Crystal; Space group; System; Theory; Remark; Result
MgTiPt6; P4/mmm; -; r²SCAN; -; DOS within ~0.2 eV of EF 0.626 states/eV per atom
VSe; P63/mmc; +1.2% isotropic strain within the (10-10) plane; r²SCAN; not the ground state; "highest spin magnetic moment among all atomic sites 2.725 Bohr magnetons; mean in-plane stress σ∥ (positive = tensile) 1.687 GPa"